Computed values

crystal  symmetry  functional  result
tetragonal InGaBi2  P-4m2  PET-OMat-S (machine-learned potential)  Hill shear modulus 14.30 GPa; Hill Young's modulus E_H 37.24 GPa; elastic constant C11 54.11 GPa; elastic constant C12 15.20 GPa; elastic constant C13 25.05 GPa; elastic constant C33 43.46 GPa
tetragonal MgSnS2  P4/mmm  MACE-MPA-0 (machine-learned potential)  Hill shear modulus 22.30 GPa; Hill Young's modulus E_H 58.98 GPa; elastic constant C11 84.83 GPa; elastic constant C12 46.95 GPa; elastic constant C13 36.38 GPa; elastic constant C33 89.90 GPa
trigonal IrCoNiAl3  P3m1  PET-OMat-S (machine-learned potential)  Hill shear modulus 52.90 GPa; Hill Young's modulus E_H 144.4 GPa; elastic constant C11 299.6 GPa; elastic constant C12 131.3 GPa; elastic constant C13 99.68 GPa; elastic constant C33 345.3 GPa
tetragonal Ba4PbHf5O15  P4/mmm  MACE-MPA-0 (machine-learned potential)  Hill shear modulus 93.95 GPa; Hill Young's modulus E_H 236.5 GPa; elastic constant C11 304.7 GPa; elastic constant C12 93.72 GPa; elastic constant C13 91.69 GPa; elastic constant C33 304.6 GPa
orthorhombic HfTa2Si6  C222  PET-OMat-S (machine-learned potential)  Hill shear modulus 114.1 GPa; Hill Young's modulus E_H 278.6 GPa; ν (Hill average) 0.221; isotropic aggregate V_P 6.083 km s⁻¹; transverse acoustic velocity v_T in polycrystalline form 3.639 km s⁻¹; Debye temperature (elastic) 484.1 K
Cu5As  R32  SevenNet-l3i5 (machine-learned potential)  Hill shear modulus 24.22 GPa; Hill Young's modulus E_H 68.46 GPa; elastic constant C11 160.1 GPa; elastic constant C12 118.1 GPa; elastic constant C13 112.0 GPa; elastic constant C33 178.2 GPa
orthorhombic MgHf2O5  Cmcm  SevenNet-0 (machine-learned potential)  Hill shear modulus 59.15 GPa; Hill Young's modulus E_H 155.6 GPa; ν (Hill average) 0.316; isotropic aggregate V_P 5.565 km s⁻¹; transverse acoustic velocity v_T in polycrystalline form 2.888 km s⁻¹; Debye temperature (elastic) 404.1 K
monoclinic InGaAlAs3  Cm  PET-OMat-S+D3(BJ) (machine-learned potential)  Hill shear modulus 32.26 GPa; Hill Young's modulus E_H 82.79 GPa; ν (Hill average) 0.283; theoretical Vickers hardness (H_v, empirical model) 4.871 GPa; isotropic aggregate V_P 4.662 km s⁻¹; transverse acoustic velocity v_T in polycrystalline form 2.564 km s⁻¹
orthorhombic TiMoSi2  Pmc21  PET-MAD-S 1.6 (machine-learned potential)  Hill shear modulus 100.9 GPa; Hill Young's modulus E_H 255.4 GPa
orthorhombic WTaNbMo3  Cmm2  PET-OMat-S (machine-learned potential)  Hill shear modulus 83.79 GPa; Hill Young's modulus E_H 224.6 GPa; ν (Hill average) 0.340; isotropic aggregate V_P 5.274 km s⁻¹; transverse acoustic velocity v_T in polycrystalline form 2.596 km s⁻¹; Debye temperature (elastic) 340.2 K
tetragonal PbVO2Se  P4/mmm  PET-OMat-S (machine-learned potential)  Hill shear modulus 41.54 GPa; Hill Young's modulus E_H 109.4 GPa; elastic constant C11 196.9 GPa; elastic constant C12 175.1 GPa; elastic constant C13 20.04 GPa; elastic constant C33 145.4 GPa
rhombohedral PbCd3Te4  R3m  SevenNet-0 (machine-learned potential)  Hill shear modulus 7.58 GPa; Hill Young's modulus E_H 21.05 GPa; elastic constant C11 42.93 GPa; elastic constant C12 25.84 GPa; elastic constant C13 24.19 GPa; elastic constant C33 50.46 GPa